Computed values

Q: What does r2SCAN+U give for MgSnVCl6 in P-31c?
A: The electric field gradient Vzz at V is 0.085 ×10²¹ V/m², the quadrupole asymmetry parameter for vanadium is 0.00, the magnitude of CQ(V) is 0.107 MHz, the highest nuclear quadrupole resonance frequency of vanadium is 0.023 MHz, the electric field gradient Vzz at Cl is -8.42 ×10²¹ V/m² and the quadrupole asymmetry parameter for chlorine is 0.61.

Q: What does r²SCAN give for ThNiAl4Si2 in P4/mmm?
A: The DOS at EF with SOC is 0.44 per eV per atom.